* monoclinic YCrF6 (space group No. 12): hybrid DFT (HSE06) computed band gap 5.79 eV
* cubic Ba2AmTiO6 (space group No. 225): hybrid DFT (HSE06) computed band gap 2.65 eV